Simulation summary

Calculations on CuHg₂GaSe₄ [I4̄] with r2SCAN+rVV10 yield a states at the Fermi level per eV per atom of its element (Cu 3d) of 0.010, a states at the Fermi level per eV per atom of its element (Hg 5d) of 0.001, a states at the Fermi level per eV per atom of its element (Ga 4s) of 0.00, a states at the Fermi level per eV per atom of its element (Ga 4p) of 0.00 and a states at the Fermi level per eV per atom of its element (Se 4p) of 0.004. With r2SCAN + spin-orbit coupling, we obtain for MgSnTeO₆ [P3̄1c] a valence spin splitting of 0.00 meV, a valence spin splitting coefficient α of 0.00 eV Å, a conduction spin splitting of 0.00 meV and a conduction spin splitting coefficient α of 0.00 eV Å.